First-principles data

At the r2SCAN level, the (0001) PdMnSi surface (space group #189) (Pd₃Si₂-terminated, with Mn₃Si beneath) shows a work function of 4.8 eV.